DFT results

When cleavage fracture on a (111) plane decorated with Hf_Cu substitutional defects in copper (Cu) (Fm-3m) (1 Hf per 4 primitive in-plane unit cells (planar density 4.52 × 10¹⁴ cm⁻²), electrically neutral cell, fracture plane between layers initially 2.06 Å apart) is calculated with DFT-r2SCAN (remark: this method missed its lab check), the segregation energy per Hf atom from the bulk to the relaxed fracture surface (negative for an embrittler) is -0.51 eV and the relative change in relaxed cleavage energy compared with the pristine crystal is -11.7 %.